According to HSE06+D3, a freestanding sheet of ScPS$_{4}$ (scandium thiophosphate) (#2) (1 layer) has a theoretical electronic band gap of 3.1 eV.

According to HSE06, a (10$\bar{1}$0)-oriented film of YPt$_{2}$Ga (about 11 Å thick (on the ordered crystal's own axes), with Au for the outermost Pt) has a theoretical electronic band gap of 0.0 eV.

According to r2SCAN, Rh$_{5}$NiAl$_{4}$ (#123) has a cell volume per atom of 13 Å^3/atom.

According to r2SCAN, Ag$_{3}$AsO$_{4}$ (silver arsenate) (#161) has a median of the optical transition energies of 6.292 eV.